Computed values

Crystal, Symmetry, Case, Theory, Result
Au1 Na1 O8 S2, "P21/c, No. 14", -, r²SCAN, B_0 27 GPa
Au7 Ca4 Ni1, "P1, No. 1", -, r²SCAN, net magnetic moment μ 0.00 μB/atom
Pd8CuAg5Hg2, I4/mmm, -, r²SCAN, B_0 140 GPa
NiPt3Si4, P21/m, "(012) surface, no spin", r²SCAN, γ_surf 1.30 J/m^2
Ga1 O4 Sc1 Zn1, "P2/m, No. 10", nonmagnetic calculation, r²SCAN, ρ_calc 5.12 g/cm³; cohesive energy E_c 5.40 eV/atom
As2 In3 Li1 Te2, "P-4m2, No. 115", -, r2SCAN+rVV10, calculated energy band gap 0.80 eV
Bi2WO6 (bismuth tungsten oxide), "P212121, No. 19", -, r²SCAN, net magnetic moment μ 0.00 μB/atom
Ga1 Pd2 Sn3, "Pcca, No. 54", (111) face, r²SCAN, vacuum work function 4.39 eV